With DFT-r2SCAN, we obtain for BiInSb2Te6 [C2] (ordered C2 structure with 58% unlike-atom pairs) (remark: doubtful: it includes the strain energy of another functional's geometry) a ΔH_f of -0.08 eV atom⁻¹.